{"formula": "(010) facet of YF3", "case": "reaction Y(py)* + 3 F* → Y vacancy + YF3(py)(g) (py = pyridine) at a top Y atom (originally bonded to 8 F), cell area 1.66 nm²", "xc": "rev-vdW-DF2//r²SCAN+rVV10", "remark": "not checked against measurements", "E_des of the etch product [eV]": 5.17}
{"formula": "TiSi2", "sg": "Cmcm", "case": "antisite disorder, long-range order parameter 0.91, where 1 is ordered and 0 random", "xc": "PBEsol", "typical Ti–Ti NN distance [angstrom]": 3.21, "typical nearest-neighbor distance from Ti to Si [angstrom]": 2.55, "typical Si–Si NN distance [angstrom]": 2.44}
{"formula": "TS for inward diffusion of N at Mo(110)", "case": "the most weakly bound atom of an adsorbed layer of 5.3 N atoms/nm² (3 per cell), with the others left on the surface, between its most stable site up to 2.15 Å deep and that 2.15 to 4.3 Å deep", "xc": "rev-vdW-DF2", "N height above the topmost atoms of the clean surface [angstrom]": -2.59, "shortest N–Mo distance [angstrom]": 1.94, "distance from N to its nearest N neighbor in the adlayer [angstrom]": 3.94, "Bader charge on N [e]": -1.34}
{"formula": "(001)-oriented SrRuO3/P4mm-PbTiO3/SrRuO3 heterostructure with SrO-terminated electrodes under short-circuit boundary conditions", "case": "tFE = 21 cation layers, TiO2-terminated, cubic perovskite SrRuO3 strained to the FE lattice, sharp interfaces, single domain", "xc": "r²SCAN+rVV10", "remark": "not checked against measurements; sensitive to spin; carriers spilled into the film in r2SCAN+rVV10, so barriers and fields reflect a pinned band edge, not the interface", "Ez in the film (+z along the out-of-plane polarization) [MV/cm]": -4.4}
{"formula": "product complex of the gas-phase ligand exchange IrCp(CO)2 + Al(CH3)3 → Ir(CH3)(CO)2 + Al(CH3)2Cp", "case": "spin singlet", "xc": "PBE0-D3(BJ)//ωB97X-D3(BJ)", "remark": "not checked against measurements", "H(298 K) − ΣH(free reactants, 298 K) [kJ/mol]": -12.6}
{"formula": "Cu2O", "sg": "Pn-3m", "case": "K on Cu's site, with the pure elements as reservoirs", "xc": "r²SCAN with HSE06 band edges", "remark": "not converged with the cell's size; not checked against measurements", "E_form (EF at midgap) [eV]": -0.81, "thermodynamically stable charge state at EF = E_VBM + Eg/2 [e]": 0.00}
{"formula": "*SiCl2I2 → *SiCl2I + *I on the Ni/Si-terminated NiSi(111) facet", "xc": "harmonic transition-state theory on RPBE//rev-vdW-DF2", "log10 kb (s⁻¹ per site, unit coverages) at 300 °C": -2.5, "log10 γ at 300 °C, γ = reaction probability per gas-surface collision": -9.1}
{"formula": "β-ZrF4(100) with one added ZrF4 unit", "case": "ligand transfer F* + Hacac → acac* + HF, which hands acac to the added Zr atom (originally bonded to 6 F), 1.54 nm² cell", "xc": "r²SCAN+rVV10", "remark": "the saddle may be that of another motion", "Bader charge on the reacting F atom in the transition state [e]": -0.73, "Bader charge on the reacting H atom in the transition state [e]": 0.75}
{"formula": "bare monoclinic HfO2(-111)", "case": "one impact of a neutral 50 eV Ar atom, incident along the normal, aimed at a point 0.1 Å from the middle of the widest gap between the top atoms, on a line that passes 0.30 Å from O 2.0 Å below the top and 1.78 Å from Hf 1.5 Å below the top, slab at 0 K, depths below the host's highest atom, negative above it", "xc": "r²SCAN molecular dynamics", "remark": "one trajectory, not a mean", "projectile dNN (t = 24.8 fs) [angstrom]": 1.42, "projectile dNN (t = 29.8 fs) [angstrom]": 1.54, "projectile dNN (t = 72.3 fs) [angstrom]": 2.35, "projectile dNN (t = 146.2 fs) [angstrom]": 2.41, "projectile dNN (t = 188.6 fs) [angstrom]": 2.20, "projectile dNN (t = 272.8 fs) [angstrom]": 2.29}
{"formula": "alpha-Al2O3", "sg": "R-3c", "case": "zinc dopant on an aluminum site (Zn_Al), -1 charge state, 1 × 10²⁰ defects per cm³, excluding scattering by free carriers, isotropic average", "xc": "r²SCAN + T-matrix and Boltzmann transport", "remark": "this method missed its lab check on dopants that give free carriers; the defect's scattering is probably a little low", "κph at T = 200 K [W m⁻¹ K⁻¹]": 53.8, "κph at T = 400 K [W m⁻¹ K⁻¹]": 23.0, "κph at T = 600 K [W m⁻¹ K⁻¹]": 15.4}
{"formula": "Ti3Pt5", "sg": "Ibam", "case": "structure optimized with r2SCAN, axes chosen so that b > c > a", "xc": "HSE06 + Boltzmann transport with a constant mean free path", "remark": "not checked against measurements", "three-axis average of the transverse orbital MR at a field-mean free path product of 100 T nm [%]": 2.3, "three-axis average of the transverse orbital MR at a field-mean free path product of 1000 T nm [%]": 51, "orbital LMR at B × MFP = 100 T nm (mean of three axes) [%]": 1.3, "orbital LMR at B × MFP = 1000 T nm (mean of three axes) [%]": 18}
{"formula": "organosilicate glass (SiCOH) with CH2 as a quarter of its bridges (modelled as Si32C16O48H32)", "case": "one NH3 molecule, at one cell's lowest site, centred 2.22 Å from the nearest atom of the undisturbed glass, closest contact H to H 2.28 Å", "xc": "r²SCAN+rVV10", "remark": "not checked against measurements; the glass is a bond-switching model", "gas insertion energy E_ins (w.r.t. the free gas, negative for binding) [eV]": -0.49, "ZPE term in the dissolution energy [eV]": 0.06}
{"formula": "amorphous TiO2 with 4.1 OH/nm²", "case": "reaction [C4H10O3P]H* + Hf(NMe2)4 → [C4H10O3P]Hf(NMe2)3* + HNMe2 (Hf(NMe2)4 = tetrakis(dimethylamido)hafnium) at a full inhibitor layer of butylphosphonic acid (bound by BuPO3H2 + OH* → PC4H10O3* + H2O; 3.4 per nm²), in-plane cell area 1.46 nm², pressure of the gas 10 Pa", "xc": "transition-state theory on optB88-vdW//r²SCAN+rVV10", "remark": "not checked against measurements; from a constrained structure, not a true saddle; one patch of a glass that a learned potential made; the separated products may be too high; with estimated vibrations", "log₁₀ of the net reaction rate per surface site (s⁻¹) at 150 °C, side reactions ignored": 4.1, "log₁₀ of the net reaction rate per surface site (s⁻¹) at 250 °C, side reactions ignored": 4.1, "log₁₀ of the net reaction rate per surface site (s⁻¹) at 350 °C, side reactions ignored": 4.0}
{"formula": "amorphous In-Ga-Zn oxide (In:Ga:Zn = 3:1:1)", "case": "In atom (with a share of the trapped electrons; neighbours O at 2.18, 2.19, 2.25, 2.26 and 2.63 Å; nearest metal In at 2.81 Å; 2.8 Å from the defect) at interstitial H (charge -1; as a hydroxyl; nearest metals In at 2.5 Å, Zn at 2.7 Å, In at 2.7 Å, In at 2.8 Å and In at 3.1 Å)", "xc": "r2SCAN", "remark": "a learned potential made the glass; it may ionize in a larger cell; metals trap two of the electrons, and in HSE06 such forms are almost never as stable as charge +1; includes a lasting rearrangement of the glass", "gain ΔNs in sphere-integrated s-state occupation, referenced to the same atom in the defect-free system": 0.09}
{"formula": "amorphous GaZnO_x (Ga/Zn = 1/1)", "case": "Zn atom (neighbours O at 1.97, 2.00, 2.09, 2.10 and 2.12 Å; nearest metal Ga at 2.88 Å; 4.78 Å from the defect) at an O vacancy (charge +1; the missing O was bonded to 2 Ga and 1 Zn; nearest metals Ga at 1.9 Å, Zn at 2.2 Å, Ga at 2.9 Å, Ga at 3.0 Å and Ga at 3.6 Å)", "xc": "LAK on r²SCAN geometries", "remark": "a learned potential made the glass; this form is never the stable one in HSE06", "s-like net spin within the atom's PAW radius [electrons]": 0.002, "p component of the local spin magnetization in the PAW sphere [electrons]": 0.002, "d-projected spin population within the atomic PAW sphere [electrons]": 0.008}
{"formula": "glassy InGaZnO4", "case": "O atom (bonded to 2 In and 1 Zn; 3.61 Å from the defect) at an O vacancy (charge +2; the missing O was bonded to 1 In, 1 Ga and 1 Zn; nearest metals In at 2.1 Å, Ga at 2.3 Å, Zn at 2.4 Å, In at 3.0 Å and In at 3.4 Å)", "xc": "r2SCAN", "remark": "such values missed their lab check; a learned potential made the glass", "nuclear quadrupole coupling constant C_Q of ¹⁷O [MHz]": 4.68, "ηQ": 0.12}
{"formula": "gas-phase dissociation Mg(NH2)(NEtMe) → Mg(NH2) + NEtMe", "xc": "PBE0-D3(BJ)//ωB97X-D3(BJ)", "remark": "not checked against measurements", "ΔE_diss(0 K) [eV]": 2.76}
{"formula": "ZrN", "sg": "Fm-3m", "case": "free-standing 0.49 nm thick (110) film, 3-monolayer film, J ∥ [1-10], 300 K", "xc": "RPBE on rescaled r²SCAN geometries", "remark": "not checked against measurements", "width-normalised ballistic conductance for a chemical potential shift of -0.2 eV [G₀/nm]": 5.07, "width-normalised ballistic conductance for a chemical potential shift of -0.1 eV [G₀/nm]": 5.14, "width-normalised ballistic conductance for a chemical potential shift of +0.1 eV [G₀/nm]": 5.50, "width-normalised ballistic conductance for a chemical potential shift of +0.2 eV [G₀/nm]": 5.79}
{"formula": "the first transition state in the aqueous cleavage of the Ge-Sn bond of Ge(OH)3-SnH3 (a cluster model of GeSn) by HF2⁻", "case": "3 further explicit waters, etchant at 1 mol/L, associative path; at this point: Ge-F forms", "xc": "B3LYP-D4/C-PCM", "r(Ge–Sn_leaving) [angstrom]": 2.612, "modulus of the imaginary frequency ωi [1/cm]": 61, "Ge···F distance for the bond being formed [angstrom]": 2.467, "angle between the incoming and leaving groups at the reaction center [degrees]": 79}
{"formula": "tetragonal (P42/nmc) HfO2 with Sc on 6.25% of the cation sites and F on 3.12% of the anion sites", "case": "stress-free, one quasi-random Hf30Sc2O62F2 cell", "xc": "r²SCAN+rVV10", "V per cation [Å^3]": 33.08}
{"formula": "rhombohedral GeTe", "case": "silver dopant on a germanium site (Ag_Ge)", "xc": "r²SCAN+rVV10", "shortest Ag–Te separation, defect charge -1 [angstrom]": 2.85, "magnitude of the Ag displacement from its lattice site for defect charge -1 [angstrom]": 0.09}
{"formula": "gaseous WF5(NCO)⁺", "case": "doublet, cation of: pentafluoro(isocyanato)tungsten", "xc": "ωB97X-D3(BJ)", "smallest tungsten–fluorine internuclear separation (central atom to ligand) [angstrom]": 1.781, "longest W(center)–F(ligand) distance [angstrom]": 1.812, "W–N interatomic distance [angstrom]": 2.207, "smallest angle subtended at tungsten by two bonded fluorine atoms [degrees]": 89, "θ_max(F–W–F) [degrees]": 171, "smallest ∠(F–W–N) [degrees]": 79}
{"formula": "SiI2CH2CHCH2(ads) → SiICH2CHCH2(ads) + I(ads) on Si-terminated CoSi2(111)", "xc": "harmonic transition-state theory on rev-vdW-DF2", "remark": "this method missed its lab check on barriers", "log10(k1/s⁻¹), forward step, T = 200 °C": 10.6, "log10(k1/s⁻¹), forward step, T = 300 °C": 10.9, "log10(k1/s⁻¹), forward step, T = 400 °C": 11.2, "log10 kb (s⁻¹ per site, unit coverages) at 300 °C": 8.4}
{"formula": "COS on clean RuAl(110)", "case": "coverage 1.00 per nm², reacted: split into CO (on Ru) and S (on Al and Ru), 1 S-C bond opened", "xc": "r²SCAN+rVV10", "remark": "this method missed its lab check; other products may be lower", "reactive adsorption energy relative to the gas-phase molecule (negative = exothermic) [eV]": -4.28}